First-principles data

Compound & System & Method & Remark & Closest approach of the molecule's Cl to any surface Ti atom [Å] & Shortest Mo–S distance between the molecule and an inhibitor (Mo in the molecule, S in the inhibitor) [Å] & Height of the precursor's Mo relative to the undisturbed layer's topmost non-H atom [Å] & net Bader charge on the adsorbed molecule [e] \\
\hline
amorphous TiO2 with 4.1 OH per 100 Å² of surface & MoO2Cl2 adsorbed on a full inhibitor layer of butanethiol (bound by BuSH + OH* → C4H9S* + H2O; 2.7 per nm²), supercell area of 1.46 nm² & r²SCAN+rVV10 & one patch of a glass that a learned potential made & 2.46 & 2.49 & -1.5 & -0.27 \\